Computed values

| crystal | symmetry | functional | vibrations' share of the magnesium compound's zinc blende above its rock salt, at 1000 K [meV per formula unit] | vibrations' share of the host's rock salt above its zinc blende, at 1000 K [meV per formula unit] |
|---|---|---|---|---|
| wurtzite OZn | P6₃mc | r2SCAN meta-GGA | -18 | -47 |